r²SCAN predicts that orthorhombic Na2ZnGe (#63) has a magnetic moment per atom of 0.00 μ_B/atom. r²SCAN+U predicts that triclinic V2F5 (#2) has an energy separation between spin-up and spin-down conduction band minima of 2.17 eV. r²SCAN gives rhombohedral Li2ZrTeO6 (#146) an electronic dielectric permittivity ε_el (r2SCAN meta-GGA) of 3.97. r²SCAN+rVV10 predicts that monoclinic Ba(OH)2 (#9) has a magnetic moment per atom of 0.00 μ_B/atom. r²SCAN predicts that monoclinic La3AuO6 (#10) has a magnetic moment per atom of 0.00 μ_B/atom. r²SCAN+rVV10 predicts that tetragonal Sr(OH)F (#129) has a formation energy of -2.86 eV atom⁻¹. r²SCAN+rVV10 predicts that hexagonal EuCuSb (#194) has a volume of 24.1 Å^3/atom. G0W0@r²SCAN gives monoclinic InTeF7 (#4) (start: r²SCAN) a minimum direct band gap E_g (G0W0 on r2SCAN) of 7.24 eV and a smallest vertical gap minus band gap by single-shot GW on r2SCAN orbitals of 0.00 eV.